Calculated properties

Q: What does r²SCAN give for tetragonal intermetallic Co₂CrGa (space group P4/mmm)?
A: The mean atoms-in-molecules (AIM) charge on Co is -0.46 e, the mean atoms-in-molecules (AIM) charge on Cr is 0.70 e and the mean atoms-in-molecules (AIM) charge on Ga is 0.22 e.

Q: What does r2SCAN+rVV10 give for C12H13CuN3O6 (space group P-1)?
A: The mean atoms-in-molecules (AIM) charge on N is -0.59 e, the mean atoms-in-molecules (AIM) charge on H is 0.26 e, the mean atoms-in-molecules (AIM) charge on Cu is 1.19 e, the mean atoms-in-molecules (AIM) charge on C is 0.22 e and the mean atoms-in-molecules (AIM) charge on O is -0.91 e.

Q: What does r2SCAN+rVV10 give for La2AsS (space group R-3m)?
A: The mean atoms-in-molecules (AIM) charge on La is 1.63 e, the mean atoms-in-molecules (AIM) charge on As is -1.76 e and the mean atoms-in-molecules (AIM) charge on S is -1.50 e.

Task: estimate the r²SCAN result for tetragonal nickel arsenide (Ni₁₂As₅) (space group I4/m).
Answer: mean atoms-in-molecules (AIM) charge on Ni 0.11 e and mean atoms-in-molecules (AIM) charge on As -0.26 e

Q: What does r2SCAN+U give for monoclinic manganese indium fluoride (MnInF₅) (space group C2/c)?
A: The mean atoms-in-molecules (AIM) charge on Mn is 1.69 e, the mean atoms-in-molecules (AIM) charge on In is 2.22 e and the mean atoms-in-molecules (AIM) charge on F is -0.78 e.

Q: What does r²SCAN give for tetragonal intermetallic Sc₃NbCo₄ (space group I4/mmm)?
A: The mean atoms-in-molecules (AIM) charge on Sc is 1.46 e, the mean atoms-in-molecules (AIM) charge on Nb is 0.80 e and the mean atoms-in-molecules (AIM) charge on Co is -1.29 e.

Q: What does r²SCAN give for tetragonal intermetallic La₂Pd₃GaAl₄ (space group P-4m2)?
A: The mean atoms-in-molecules (AIM) charge on La is 1.53 e, the mean atoms-in-molecules (AIM) charge on Pd is -2.34 e, the mean atoms-in-molecules (AIM) charge on Ga is -1.20 e and the mean atoms-in-molecules (AIM) charge on Al is 1.29 e.

Task: estimate the r²SCAN result for C36 HfFe₂.
Answer: mean atoms-in-molecules (AIM) charge on Hf 1.30 e and mean atoms-in-molecules (AIM) charge on Fe -0.65 e

Q: What does r²SCAN give for rhombohedral intermetallic Fe₄Co₃ (space group R-3m)?
A: The mean atoms-in-molecules (AIM) charge on Fe is 0.17 e and the mean atoms-in-molecules (AIM) charge on Co is -0.23 e.

Q: What does r2SCAN+rVV10 give for triclinic ZnInGaTeS₃ (space group P1)?
A: The mean atoms-in-molecules (AIM) charge on Zn is 0.86 e, the mean atoms-in-molecules (AIM) charge on In is 1.20 e, the mean atoms-in-molecules (AIM) charge on Ga is 1.16 e, the mean atoms-in-molecules (AIM) charge on Te is -0.47 e and the mean atoms-in-molecules (AIM) charge on S is -0.92 e.

Task: estimate the r2SCAN+rVV10 result for Ga2PaBr6 (space group R-3).
Answer: mean atoms-in-molecules (AIM) charge on Ga 0.70 e, mean atoms-in-molecules (AIM) charge on Pa 2.30 e and mean atoms-in-molecules (AIM) charge on Br -0.62 e

Task: estimate the r²SCAN result for tetragonal intermetallic Nb₃VRu₄ (space group P4/mmm).
Answer: mean atoms-in-molecules (AIM) charge on Nb 1.08 e, mean atoms-in-molecules (AIM) charge on V 1.15 e and mean atoms-in-molecules (AIM) charge on Ru -1.10 e

Task: estimate the r2SCAN+rVV10 result for Fr2AgAmCl6 (space group Fm-3m).
Answer: mean atoms-in-molecules (AIM) charge on Fr 0.89 e, mean atoms-in-molecules (AIM) charge on Ag 0.66 e, mean atoms-in-molecules (AIM) charge on Am 1.96 e and mean atoms-in-molecules (AIM) charge on Cl -0.73 e

Task: estimate the r²SCAN result for monoclinic sodium lanthanum neptunium sulfide (Na₂LaNpS₄) (space group P2/m).
Answer: mean atoms-in-molecules (AIM) charge on Na 0.87 e, mean atoms-in-molecules (AIM) charge on La 1.90 e, mean atoms-in-molecules (AIM) charge on Np 1.89 e and mean atoms-in-molecules (AIM) charge on S -1.38 e

Q: What does r²SCAN give for orthorhombic intermetallic ScMg₂Cu (space group Cmcm)?
A: The mean atoms-in-molecules (AIM) charge on Sc is 1.30 e and the mean atoms-in-molecules (AIM) charge on Cu is -3.19 e.

Q: What does r²SCAN give for LiCe2CuO2Te2 (space group P-4m2)?
A: The mean atoms-in-molecules (AIM) charge on Li is 0.87 e, the mean atoms-in-molecules (AIM) charge on Ce is 2.00 e, the mean atoms-in-molecules (AIM) charge on Cu is 0.14 e, the mean atoms-in-molecules (AIM) charge on O is -1.34 e and the mean atoms-in-molecules (AIM) charge on Te is -1.16 e.

Q: What does r²SCAN give for trigonal potassium aluminum tungstate (KAlW₂O₈) (space group P-3m1)?
A: The mean atoms-in-molecules (AIM) charge on K is 0.89 e, the mean atoms-in-molecules (AIM) charge on Al is 2.62 e, the mean atoms-in-molecules (AIM) charge on W is 2.99 e and the mean atoms-in-molecules (AIM) charge on O is -1.19 e.

Q: What does r²SCAN give for tetragonal intermetallic Mn₂Fe (space group I4/mmm)?
A: The mean atoms-in-molecules (AIM) charge on Mn is 0.11 e and the mean atoms-in-molecules (AIM) charge on Fe is -0.21 e.

Q: What does r2SCAN+rVV10 give for rhombohedral AgTeSe (space group R3m)?
A: The mean atoms-in-molecules (AIM) charge on Ag is 0.28 e, the mean atoms-in-molecules (AIM) charge on Te is 0.13 e and the mean atoms-in-molecules (AIM) charge on Se is -0.40 e.

Task: estimate the r²SCAN result for LaCo4Ge2 (space group P42/mnm).
Answer: mean atoms-in-molecules (AIM) charge on La 1.39 e, mean atoms-in-molecules (AIM) charge on Co -0.04 e and mean atoms-in-molecules (AIM) charge on Ge -0.61 e

Task: estimate the r²SCAN result for monoclinic strontium iridium tantalum oxide (Sr₂IrTaO₆) (space group C2/m).
Answer: mean atoms-in-molecules (AIM) charge on Sr 1.64 e, mean atoms-in-molecules (AIM) charge on Ir 1.52 e, mean atoms-in-molecules (AIM) charge on Ta 2.92 e and mean atoms-in-molecules (AIM) charge on O -1.29 e

Task: estimate the r²SCAN result for tetragonal intermetallic Sc₄ZrIn₃ (space group I4/mmm).
Answer: mean atoms-in-molecules (AIM) charge on Sc 1.24 e, mean atoms-in-molecules (AIM) charge on Zr -0.45 e and mean atoms-in-molecules (AIM) charge on In -1.50 e

Task: estimate the r²SCAN result for orthorhombic Sr₂As₂S₅ (space group Pca2₁).
Answer: mean atoms-in-molecules (AIM) charge on Sr 1.59 e, mean atoms-in-molecules (AIM) charge on As 0.82 e and mean atoms-in-molecules (AIM) charge on S -0.96 e

Q: What does r²SCAN give for monoclinic Sc₆Ge₂SiSe₃ (space group C2/m)?
A: The mean atoms-in-molecules (AIM) charge on Sc is 1.62 e, the mean atoms-in-molecules (AIM) charge on Ge is -1.83 e, the mean atoms-in-molecules (AIM) charge on Si is -1.86 e and the mean atoms-in-molecules (AIM) charge on Se is -1.40 e.